B2GP-PLYP-D3(BJ)//ωB97X-D3(BJ) run on the gas-phase dissociative ionization e⁻ + CuH → Cu⁺ + H + 2 e⁻ (remark: not checked against measurements) finished: reaction threshold energy from thermochemistry at 0 K = 10.42 eV
r2SCAN-D4//ωB97X-D3(BJ) run on the gas-phase ion-pair formation e⁻ + InH2(OEt) → InH2⁻ + OEt⁺ (rearranged) + e⁻ (remark: not checked against measurements) finished: reaction threshold energy from thermochemistry at 0 K = 8.23 eV
B2GP-PLYP-D3(BJ)//ωB97X-D3(BJ) run on gas-phase dissociative electron attachment e⁻ + SnH3(OiPr) → SnH2(OiPr) + H⁻ (remark: not checked against measurements) finished: reaction threshold energy from thermochemistry at 0 K = 2.53 eV
PBE0-D3(BJ)//ωB97X-D3(BJ) run on OH⁻ formation from As(OH)3 by gas-phase DEA with loss of neutral As(OH)2 (remark: not checked against measurements) finished: reaction threshold energy from thermochemistry at 0 K = 2.20 eV
B2GP-PLYP-D3(BJ)//ωB97X-D3(BJ) run on gas-phase dissociative ionization e⁻ + AlF3(NCMe) → AlF2(NCMe)⁺ + F + 2 e⁻, NCMe: acetonitrile (remark: not checked against measurements) finished: reaction threshold energy from thermochemistry at 0 K = 12.93 eV
B2GP-PLYP-D3(BJ)//ωB97X-D3(BJ) run on gas-phase dissociative electron attachment e⁻ + MoO2(acac) → MoO(acac)⁻ + O, acac: acetylacetonato (remark: not checked against measurements) finished: reaction threshold energy from thermochemistry at 0 K = 5.86 eV
PBE0-D3(BJ)//ωB97X-D3(BJ) run on the gas-phase dissociative electron attachment e⁻ + GaH(NEtMe) → Ga(NEtMe) + H⁻ (remark: not checked against measurements) finished: reaction threshold energy from thermochemistry at 0 K = 0.71 eV
B2GP-PLYP-D3(BJ)//ωB97X-D3(BJ) run on the gas-phase ion-pair formation e⁻ + GaH2(NiPr2) → GaH2⁻ + NiPr2⁺ (rearranged) + e⁻ (remark: not checked against measurements) finished: reaction threshold energy from thermochemistry at 0 K = 7.47 eV
ωB97M-V//ωB97X-D3(BJ) run on gas-phase DEA reaction TaFCl2 + e⁻ → TaFCl⁻ + Cl (remark: not checked against measurements; a ground state's spin is unsure; spin-contaminated) finished: reaction threshold energy from thermochemistry at 0 K = 3.43 eV
ωB97M-V//ωB97X-D3(BJ) run on gas-phase ion-pair formation e⁻ + HMe-amd → CH3NHC(CH3)NCH2⁺ + H⁻ + e⁻, parent molecule: N,N'-dimethylacetamidine (remark: not checked against measurements) finished: reaction threshold energy from thermochemistry at 0 K = 8.51 eV
r2SCAN-D4//ωB97X-D3(BJ) run on gas-phase dissociative ionization e⁻ + Ir(C5Me5)(C2H4) → Ir(C5Me5) + C2H4⁺ + 2 e⁻ (remark: not checked against measurements; a ground state's spin is unsure) finished: reaction threshold energy from thermochemistry at 0 K = 13.16 eV
ωB97M-V//ωB97X-D3(BJ) run on OH⁻ formation from GaF(OH) by gas-phase DEA with loss of neutral GaF (remark: not checked against measurements) finished: reaction threshold energy from thermochemistry at 0 K = 0.10 eV
B2GP-PLYP-D3(BJ)//ωB97X-D3(BJ) run on the gas-phase dissociative ionization e⁻ + SnH3(NMe2) → SnH2(NMe2) + H⁺ + 2 e⁻ (remark: not checked against measurements) finished: reaction threshold energy from thermochemistry at 0 K = 16.47 eV
PBE0-D3(BJ)//ωB97X-D3(BJ) run on ionizing electron–SeO2(OH) collision producing SeO2 + OH⁺ + 2e in the gas phase (remark: not checked against measurements) finished: reaction threshold energy from thermochemistry at 0 K = 14.14 eV
PBE0-D3(BJ)//ωB97X-D3(BJ) run on gas-phase dissociative ionization e⁻ + PMe2Ph → PMePh⁺ + CH3 + 2 e⁻ (remark: not checked against measurements) finished: reaction threshold energy from thermochemistry at 0 K = 10.09 eV
B2GP-PLYP-D3(BJ)//ωB97X-D3(BJ) run on the gas-phase dissociative electron attachment e⁻ + MoO2Cl2(SMe2) → MoO2Cl2⁻ + Me2S (remark: not checked against measurements) finished: reaction threshold energy from thermochemistry at 0 K = -1.69 eV
r2SCAN-D4//ωB97X-D3(BJ) run on gas-phase dissociative ionization e⁻ + BCl3(NCMe) → BCl2(NCMe) + Cl⁺ + 2 e⁻, NCMe: acetonitrile (remark: not checked against measurements) finished: reaction threshold energy from thermochemistry at 0 K = 16.45 eV
CCSD(T)//ωB97X-D3(BJ) run on dissociative ionization of gaseous InCl2Br into InCl2 + Br⁺ + 2 e⁻ by electron impact (remark: not checked against measurements) finished: reaction threshold energy from thermochemistry at 0 K = 14.86 eV
r2SCAN-D4//ωB97X-D3(BJ) run on the gas-phase ion-pair formation e⁻ + POCl → PO⁺ + Cl⁻ + e⁻ (remark: not checked against measurements) finished: reaction threshold energy from thermochemistry at 0 K = 8.88 eV
PBE0-D3(BJ)//ωB97X-D3(BJ) run on gas-phase dissociative ionization e⁻ + InMe(acac) → In(acac) + CH3⁺ + 2 e⁻, acac: acetylacetonato (remark: not checked against measurements) finished: reaction threshold energy from thermochemistry at 0 K = 10.73 eV
r2SCAN-D4//ωB97X-D3(BJ) run on gas-phase ion-pair formation e⁻ + BCl2(OtBu) → BCl2⁻ + OtBu⁺ (rearranged) + e⁻ (remark: not checked against measurements) finished: reaction threshold energy from thermochemistry at 0 K = 10.30 eV
B2GP-PLYP-D3(BJ)//ωB97X-D3(BJ) run on gas-phase dissociative electron attachment e⁻ + WCp(CO)(NO) → W(CO)(NO)⁻ + Cp (remark: not checked against measurements; a ground state's spin is unsure) finished: reaction threshold energy from thermochemistry at 0 K = 3.86 eV
ωB97M-V//ωB97X-D3(BJ) run on gas-phase DI process e⁻ + WCl5(SH) → 2e⁻ + WCl5⁺ + SH (remark: not checked against measurements) finished: reaction threshold energy from thermochemistry at 0 K = 9.94 eV
B2GP-PLYP-D3(BJ)//ωB97X-D3(BJ) run on gas-phase dissociative ionization e⁻ + InMe2(NSi2H6) → InMe2⁺ + NSi2H6 + 2 e⁻ (remark: not checked against measurements) finished: reaction threshold energy from thermochemistry at 0 K = 9.60 eV